Simulation summary

DFT-HSE06 run on diamond cubic elemental silicon, substitutional Au atom paired with a substitutional Al atom (AuSi–AlSi), charge +1, spin 1/2, about Cs symmetry, nucleus: Si with 3 Si at 2.34 to 2.36 Å and 1 Au at 2.42 Å, with the most spin finished: net spin on the atom (in its Voronoi cell) = 0.213 electrons, net s spin on the atom (in its PAW sphere) = 0.008 electrons, net p spin on the atom (in its PAW sphere) = 0.086 electrons, net d spin on the atom (in its PAW sphere) = 0.001 electrons